First-principles data

Y4Gd3CaN8 [I4/mmm, No. 139]
functional: DFT (r2SCAN)
highest magnetic moment on any atom: 6.89 μ_B
magnetization: 0.97 T
magnitude of the spin polarisation of the Fermi-level density of states: 91 %
lowest energy among non-FM spin configurations, referenced to FM: 13 meV per magnetic atom

ScGe4 [Cmcm], no spin
functional: DFT (r2SCAN)
cell volume per atom: 18.6 A^3/atom

Bi4Sr3O9 [P21/m, No. 11]
functional: hybrid DFT (HSE06)
calculated E_g^dir: 3.31 eV

ZnGa26N27 [F-43m]
functional: DFT (r2SCAN)
formation enthalpy: -0.60 eV per atom